Relaxed structures from a DFT study of the Si vacancy at the Si core of the 90° Shockley partial in SiC (F-43m)

They can include metastable forms and reference structures, such as a clean host or a free molecule. Learned potentials proposed many of the starting structures, and made any amorphous part.

The defect in the dipole's cell (C288Si287, charge +1, net moment 1 μB), relaxed in r2SCAN:
575
Lattice="15.0888 -15.1411 0.0158 16.9147 15.1411 -0.0209 0 0 12.3218" pbc="T T T"
C 15.733 -12.928 0.014
Si 17.482 -12.285 0.016
C 12.06 -10.418 0.013
C 17.408 -10.4 0.014
Si 13.841 -9.78 0.012
Si 19.16 -9.747 0.013
C 8.443 -7.888 0.018
C 13.825 -7.885 0.008
C 19.144 -7.874 0.01
Si 15.609 -7.256 0.007
Si 20.911 -7.252 0.009
Si 10.239 -7.243 0.011
C 15.641 -5.365 0.003
C 20.929 -5.379 0.008
C 10.265 -5.326 0.005
Si 22.701 -4.781 0.022
Si 6.633 -4.677 0.01
Si 12.081 -4.717 0.005
Si 17.429 -4.736 0.002
C 22.753 -2.897 0.021
C 27.854 -2.914 0.006
C 6.596 -2.757 0.005
C 12.165 -2.82 0.005
Si 2.901 -2.2 0.009
Si 14.001 -2.205 0.001
C 2.659 -0.311 0.029
C 14.21 -0.317 0.007
Si 0.839 0.322 0.002
Si 6.288 0.403 0.037
C 16.242 2.206 -0.005
C 27.275 2.156 0.005
Si 29.053 2.827 -0.005
C 12.829 4.733 -0.002
C 18.141 4.731 -0.002
C 23.546 4.678 0.028
Si 25.351 5.325 0.005
Si 14.606 5.361 -0.003
Si 19.943 5.353 0.003
C 14.627 7.244 0.003
C 9.344 7.251 -0.003
C 19.97 7.256 0.001
Si 11.108 7.859 0.017
Si 16.397 7.882 -0.003
Si 21.763 7.891 0.006
C 11.086 9.72 0.046
C 16.37 9.772 -0.006
C 21.755 9.805 -0.004
Si 12.834 10.358 0.004
Si 18.137 10.407 -0.009
C 18.052 12.299 -0.016
Si 14.482 12.908 -0.018
Si 23.54 2.753 0.064
Si 24.525 -2.321 0.169
C 25.059 -0.498 0.605
C 26.597 -0.493 1.315
C 13.068 -12.937 1.547
C 20.053 -10.382 1.548
C 16.495 -7.887 1.547
C 21.783 -7.885 1.547
Si 12.929 -7.257 1.549
Si 18.265 -7.252 1.547
C 12.961 -5.355 1.547
C 18.292 -5.371 1.543
Si 20.066 -4.752 1.545
Si 9.356 -4.661 1.531
Si 14.766 -4.733 1.543
C 20.144 -2.868 1.537
C 14.861 -2.841 1.541
C 9.381 -2.726 1.505
Si 11.255 -2.168 1.525
Si 16.679 -2.21 1.534
C 22.163 -0.381 1.485
C 11.44 -0.277 1.511
C 16.898 -0.323 1.517
Si 3.525 0.347 1.54
Si 13.334 0.336 1.522
Si 18.734 0.309 1.493
Si 30.192 0.311 1.511
C 3.303 2.227 1.539
C 13.575 2.213 1.529
C 18.938 2.196 1.523
C 8.429 2.491 1.52
Si 15.38 2.842 1.53
Si 20.781 2.801 1.53
Si 5.029 2.892 1.519
Si 10.179 2.938 1.53
C 15.471 4.729 1.537
C 20.837 4.706 1.54
C 26.245 4.661 1.539
C 10.217 4.798 1.535
Si 6.714 5.398 1.524
Si 11.982 5.382 1.542
Si 17.26 5.363 1.536
C 22.666 7.247 1.549
C 17.287 7.255 1.538
Si 13.749 7.873 1.545
Si 19.071 7.887 1.539
C 13.72 9.751 1.546
C 19.051 9.787 1.534
Si 15.471 10.395 1.535
Si 20.834 10.426 1.534
C 15.386 12.282 1.523
Si 17.128 12.929 1.522
C 16.917 14.821 1.517
Si 14.83 -12.297 1.551
C 14.748 -10.409 1.551
Si 11.133 -9.809 1.554
Si 16.513 -9.772 1.551
C 11.13 -7.891 1.551
Si 23.55 -7.287 1.55
Si 7.544 -7.241 1.559
C 23.545 -5.441 1.558
C 7.55 -5.308 1.551
Si 25.295 -4.833 1.624
C 3.854 -2.812 1.551
Si 21.921 -2.271 1.551
Si 26.971 -2.328 1.553
Si 5.648 -2.167 1.554
C 5.436 -0.272 1.562
Si 26.272 2.723 1.551
Si 22.649 5.322 1.566
C 11.989 7.244 1.554
C 25.267 -2.991 1.714
C 24.381 2.105 1.655
Si 23.915 0.232 1.866
C 19.527 -0.336 3.048
C 29.295 -0.336 3.01
Si 21.327 0.267 3.013
Si 27.411 0.264 2.962
Si 10.634 0.402 3.043
C 15.74 -12.928 3.089
Si 17.487 -12.285 3.092
C 12.056 -10.426 3.09
C 17.408 -10.405 3.09
Si 13.839 -9.785 3.088
Si 19.16 -9.764 3.088
C 8.441 -7.892 3.097
C 13.825 -7.89 3.086
C 19.138 -7.893 3.086
Si 15.609 -7.258 3.085
Si 20.899 -7.27 3.084
Si 10.235 -7.239 3.088
C 15.643 -5.369 3.081
C 20.904 -5.415 3.085
C 10.252 -5.31 3.081
Si 22.67 -4.841 3.091
Si 6.648 -4.669 3.095
Si 12.071 -4.705 3.082
Si 17.428 -4.737 3.08
C 22.675 -3.017 3.087
C 27.858 -2.9 3.1
C 12.135 -2.799 3.079
C 17.525 -2.85 3.073
C 6.632 -2.718 3.095
Si 2.895 -2.204 3.085
Si 13.988 -2.199 3.074
Si 19.316 -2.224 3.072
Si 8.513 -2.1 3.074
C 2.684 -0.308 3.075
C 14.188 -0.311 3.06
Si 0.856 0.323 3.066
Si 16.041 0.321 3.057
Si 6.058 0.469 3.107
C 16.246 2.207 3.064
C 21.646 2.154 3.092
C 27.251 2.161 3.064
C 5.883 2.292 3.094
C 10.968 2.26 3.074
Si 18.061 2.836 3.064
Si 29.042 2.816 3.06
Si 7.608 2.942 3.08
Si 12.755 2.858 3.076
C 12.833 4.737 3.083
C 18.143 4.73 3.073
C 23.542 4.676 3.128
C 7.584 4.802 3.082
Si 25.351 5.32 3.087
Si 9.346 5.408 3.076
Si 14.609 5.363 3.08
Si 19.946 5.351 3.079
C 14.628 7.245 3.083
C 9.34 7.258 3.083
C 19.972 7.257 3.078
Si 11.111 7.853 3.1
Si 16.397 7.882 3.079
Si 21.767 7.892 3.085
C 11.096 9.704 3.128
C 16.369 9.772 3.075
C 21.761 9.814 3.077
Si 12.834 10.362 3.092
Si 18.135 10.406 3.072
C 18.05 12.298 3.063
Si 14.477 12.917 3.054
C 8.788 -0.243 3.183
Si 23.528 2.753 3.184
Si 24.357 -2.345 3.266
C 23.84 -0.512 3.731
C 22.295 -0.501 4.4
C 26.741 -0.38 4.546
C 13.053 -12.941 4.621
Si 14.823 -12.303 4.626
C 14.743 -10.413 4.629
C 20.044 -10.376 4.635
Si 11.153 -9.788 4.631
Si 16.51 -9.776 4.629
C 11.141 -7.881 4.625
C 16.492 -7.89 4.626
C 21.78 -7.87 4.629
Si 12.935 -7.252 4.624
Si 18.261 -7.255 4.624
Si 23.549 -7.273 4.639
Si 7.542 -7.248 4.639
C 12.967 -5.353 4.616
C 18.287 -5.377 4.622
C 23.547 -5.422 4.644
C 7.546 -5.319 4.637
Si 20.059 -4.763 4.621
Si 9.358 -4.68 4.634
Si 14.769 -4.731 4.617
C 20.13 -2.89 4.617
C 3.83 -2.828 4.627
C 14.866 -2.839 4.607
C 9.377 -2.747 4.641
Si 21.903 -2.326 4.608
Si 26.967 -2.27 4.63
Si 5.606 -2.183 4.626
Si 11.263 -2.154 4.634
Si 16.68 -2.207 4.609
C 5.325 -0.282 4.629
C 11.493 -0.256 4.616
C 16.892 -0.319 4.596
Si 3.485 0.346 4.619
Si 13.375 0.343 4.61
Si 18.712 0.314 4.589
Si 30.172 0.309 4.568
C 3.284 2.227 4.621
C 13.61 2.223 4.61
C 18.926 2.202 4.608
Si 15.402 2.846 4.608
Si 20.761 2.815 4.615
Si 26.343 2.803 4.637
Si 5.004 2.898 4.642
Si 10.208 2.954 4.625
C 15.483 4.734 4.617
C 20.83 4.715 4.624
C 26.281 4.706 4.622
C 10.215 4.798 4.619
Si 22.641 5.332 4.648
Si 6.7 5.417 4.616
Si 11.988 5.388 4.628
Si 17.267 5.363 4.616
C 11.99 7.247 4.638
C 22.661 7.249 4.631
C 17.289 7.255 4.618
Si 13.753 7.875 4.625
Si 19.07 7.883 4.619
C 13.724 9.747 4.626
C 19.045 9.78 4.613
Si 15.472 10.399 4.614
Si 20.824 10.413 4.616
C 15.386 12.289 4.6
Si 17.129 12.931 4.6
C 16.92 14.824 4.579
Si 25.305 -4.82 4.682
C 25.282 -2.969 4.738
Si 8.431 0.529 4.709
C 24.557 2.14 4.74
C 8.448 2.345 4.654
Si 24.99 0.259 4.952
Si 21.498 0.26 6.043
C 12.178 -2.821 6.141
Si 8.321 -2.179 6.146
Si 14.016 -2.198 6.147
Si 19.326 -2.22 6.147
C 14.252 -0.312 6.129
C 19.607 -0.337 6.093
C 29.381 -0.338 6.125
Si 16.061 0.323 6.133
Si 27.578 0.263 6.08
C 16.258 2.21 6.149
C 21.677 2.156 6.134
Si 18.064 2.841 6.149
C 18.051 12.302 6.146
Si 14.485 12.909 6.143
C 15.728 -12.929 6.168
Si 17.472 -12.285 6.176
C 12.061 -10.42 6.172
C 17.404 -10.4 6.17
Si 13.842 -9.782 6.171
Si 19.152 -9.744 6.168
C 8.443 -7.892 6.179
C 13.826 -7.886 6.166
C 19.141 -7.871 6.164
Si 10.242 -7.253 6.167
Si 15.609 -7.255 6.166
Si 20.906 -7.242 6.167
C 15.642 -5.364 6.161
C 20.927 -5.373 6.167
C 10.271 -5.341 6.156
Si 22.701 -4.778 6.182
Si 6.603 -4.716 6.176
Si 12.085 -4.719 6.155
Si 17.429 -4.733 6.16
C 22.753 -2.895 6.182
C 27.856 -2.912 6.167
C 6.529 -2.821 6.176
C 17.526 -2.843 6.152
Si 2.897 -2.203 6.173
C 2.683 -0.308 6.171
C 7.765 -0.317 6.162
Si 0.847 0.323 6.153
Si 6.043 0.371 6.224
Si 10.896 0.525 6.24
C 27.276 2.156 6.165
C 5.882 2.26 6.175
C 11.074 2.367 6.158
Si 23.539 2.752 6.224
Si 29.054 2.826 6.155
Si 12.826 2.911 6.158
Si 7.581 2.976 6.17
C 18.145 4.731 6.157
C 23.545 4.676 6.189
C 7.576 4.816 6.154
C 12.866 4.774 6.165
Si 19.943 5.35 6.163
Si 25.351 5.322 6.166
Si 9.344 5.412 6.16
Si 14.63 5.384 6.161
C 19.965 7.249 6.162
C 9.341 7.258 6.162
C 14.639 7.26 6.165
Si 11.108 7.864 6.181
Si 16.404 7.891 6.159
Si 21.755 7.877 6.168
C 11.087 9.724 6.208
C 16.372 9.778 6.156
C 21.734 9.781 6.16
Si 12.835 10.361 6.165
Si 18.137 10.409 6.154
Si 24.526 -2.319 6.33
C 25.06 -0.497 6.766
Si 8.794 0.531 7.408
C 26.599 -0.491 7.475
C 9.416 -2.757 7.627
C 22.16 -0.38 7.646
C 13.068 -12.937 7.708
Si 14.829 -12.298 7.714
C 14.747 -10.409 7.711
C 20.033 -10.36 7.701
Si 11.135 -9.812 7.714
Si 16.512 -9.772 7.712
C 11.133 -7.896 7.709
C 16.494 -7.885 7.707
C 21.774 -7.863 7.705
Si 12.931 -7.259 7.707
Si 23.546 -7.278 7.714
Si 7.545 -7.244 7.722
Si 18.263 -7.25 7.707
C 12.964 -5.355 7.701
C 18.29 -5.368 7.702
C 23.544 -5.434 7.72
C 7.554 -5.311 7.711
Si 9.372 -4.685 7.678
Si 14.768 -4.731 7.701
Si 20.064 -4.747 7.706
C 20.142 -2.864 7.697
C 3.837 -2.821 7.721
C 14.867 -2.835 7.695
Si 21.919 -2.269 7.711
Si 26.972 -2.326 7.714
Si 5.615 -2.153 7.738
Si 11.328 -2.161 7.671
Si 16.683 -2.205 7.692
C 11.724 -0.295 7.697
C 16.904 -0.317 7.675
Si 3.493 0.343 7.739
Si 13.478 0.332 7.69
Si 18.737 0.311 7.653
Si 30.199 0.312 7.671
C 3.266 2.227 7.701
C 13.639 2.222 7.694
C 18.942 2.198 7.685
C 8.454 2.34 7.664
Si 26.273 2.723 7.713
Si 20.783 2.802 7.691
Si 4.978 2.914 7.698
Si 15.416 2.851 7.695
Si 10.207 2.968 7.693
C 15.491 4.738 7.699
C 20.839 4.706 7.702
C 26.245 4.66 7.701
C 10.22 4.81 7.702
Si 22.65 5.322 7.728
Si 6.69 5.429 7.686
Si 11.992 5.393 7.704
Si 17.271 5.368 7.699
C 22.666 7.245 7.711
C 11.992 7.253 7.716
C 17.291 7.259 7.7
Si 13.753 7.88 7.706
Si 19.072 7.888 7.701
C 13.722 9.756 7.708
C 19.048 9.785 7.697
Si 15.473 10.399 7.697
Si 20.827 10.422 7.699
C 15.388 12.285 7.685
Si 17.13 12.931 7.686
C 16.932 14.823 7.678
Si 25.296 -4.83 7.786
C 5.317 -0.263 7.789
C 24.38 2.105 7.816
C 25.267 -2.989 7.876
Si 23.914 0.233 8.027
C 9.14 -0.289 9.03
Si 27.413 0.265 9.122
C 13.825 -7.888 9.248
C 19.134 -7.885 9.249
Si 15.609 -7.257 9.247
Si 20.895 -7.262 9.248
Si 10.239 -7.244 9.247
C 15.641 -5.365 9.243
C 20.902 -5.408 9.247
C 10.262 -5.32 9.235
Si 12.081 -4.713 9.241
Si 17.428 -4.735 9.243
C 22.674 -3.014 9.248
C 12.164 -2.811 9.237
C 17.522 -2.846 9.237
Si 14.013 -2.196 9.239
Si 19.315 -2.222 9.236
Si 8.616 -2.117 9.198
C 19.523 -0.334 9.214
C 29.299 -0.335 9.171
Si 0.854 0.323 9.245
Si 10.879 0.347 9.217
Si 16.072 0.323 9.238
Si 21.326 0.269 9.177
C 11.013 2.241 9.214
C 16.262 2.21 9.237
C 27.252 2.162 9.225
C 5.828 2.356 9.235
Si 18.07 2.839 9.232
Si 29.043 2.816 9.223
Si 12.783 2.86 9.228
Si 7.568 2.981 9.191
C 12.843 4.739 9.239
C 18.15 4.733 9.238
C 7.576 4.827 9.21
Si 25.352 5.32 9.249
Si 9.34 5.418 9.235
Si 14.616 5.366 9.238
Si 19.95 5.355 9.242
C 14.631 7.247 9.244
C 9.34 7.266 9.243
C 19.977 7.262 9.24
Si 16.399 7.884 9.24
Si 21.773 7.9 9.246
C 16.37 9.773 9.237
C 21.772 9.826 9.237
Si 18.135 10.407 9.236
C 18.047 12.298 9.229
Si 14.478 12.918 9.217
C 15.732 -12.928 9.257
Si 17.478 -12.287 9.264
C 12.057 -10.426 9.252
C 17.403 -10.404 9.255
Si 13.84 -9.785 9.251
Si 19.153 -9.755 9.253
C 8.443 -7.892 9.259
Si 22.669 -4.838 9.253
Si 6.662 -4.646 9.255
C 27.858 -2.899 9.262
C 6.667 -2.672 9.252
Si 2.891 -2.199 9.258
C 2.67 -0.306 9.274
C 14.254 -0.309 9.257
C 21.646 2.155 9.255
Si 23.528 2.754 9.346
C 23.543 4.677 9.29
Si 11.111 7.857 9.262
C 11.096 9.707 9.289
Si 12.834 10.363 9.254
Si 24.356 -2.343 9.428
Si 6.057 0.508 9.365
C 23.838 -0.51 9.892
Si 8.177 0.527 10.357
C 22.294 -0.5 10.562
C 26.741 -0.379 10.707
Si 30.169 0.309 10.733
C 8.426 2.348 10.69
Si 10.167 2.92 10.736
C 16.911 14.823 10.749
C 13.052 -12.94 10.786
Si 14.822 -12.302 10.793
C 14.743 -10.411 10.794
C 20.04 -10.362 10.801
Si 11.152 -9.786 10.794
Si 16.511 -9.775 10.794
C 11.141 -7.877 10.79
C 16.492 -7.889 10.79
C 21.781 -7.869 10.788
Si 12.935 -7.251 10.788
Si 18.261 -7.255 10.789
Si 23.549 -7.272 10.8
Si 7.546 -7.238 10.799
C 12.966 -5.352 10.783
C 18.286 -5.376 10.786
C 23.547 -5.42 10.805
C 7.559 -5.304 10.793
Si 20.059 -4.764 10.786
Si 25.305 -4.82 10.844
Si 9.374 -4.676 10.786
Si 14.769 -4.731 10.784
C 20.129 -2.89 10.78
C 3.847 -2.82 10.787
C 9.43 -2.761 10.779
C 14.866 -2.839 10.782
Si 21.902 -2.326 10.77
Si 26.966 -2.27 10.791
Si 11.293 -2.175 10.789
Si 16.68 -2.207 10.78
Si 5.628 -2.135 10.797
C 11.531 -0.285 10.82
C 16.896 -0.32 10.781
Si 3.502 0.339 10.83
Si 13.387 0.334 10.798
Si 18.714 0.314 10.762
C 3.282 2.227 10.793
C 13.598 2.214 10.778
C 18.928 2.203 10.776
Si 15.395 2.844 10.776
Si 20.762 2.817 10.78
Si 26.343 2.804 10.798
Si 4.998 2.912 10.79
C 15.479 4.731 10.779
C 20.832 4.718 10.787
C 26.281 4.707 10.784
C 10.212 4.779 10.763
Si 22.643 5.336 10.81
Si 6.702 5.415 10.764
Si 11.977 5.375 10.779
Si 17.265 5.363 10.778
C 11.988 7.239 10.797
C 17.289 7.255 10.779
C 22.665 7.256 10.792
Si 13.749 7.869 10.785
Si 19.073 7.887 10.78
C 13.723 9.743 10.787
C 19.051 9.784 10.775
Si 15.47 10.397 10.776
Si 20.834 10.427 10.775
C 15.383 12.287 10.763
Si 17.126 12.93 10.764
C 25.282 -2.969 10.899
C 5.297 -0.266 10.888
C 24.558 2.14 10.901
Si 24.99 0.259 11.112
C 8.286 -0.211 12.061
Si 21.5 0.259 12.206
Si 27.575 0.263 12.242
C 17.527 -2.846 12.319
Si 19.327 -2.221 12.311
Si 8.422 -2.085 12.272
C 19.612 -0.339 12.26
C 29.375 -0.34 12.288
Si 16.039 0.319 12.315
Si 10.599 0.424 12.304
C 21.679 2.156 12.296
C 5.91 2.262 12.312
C 10.949 2.264 12.298
Si 18.056 2.839 12.314
Si 7.609 2.937 12.267
Si 12.746 2.855 12.309
C 7.589 4.802 12.295
Si 9.348 5.399 12.308
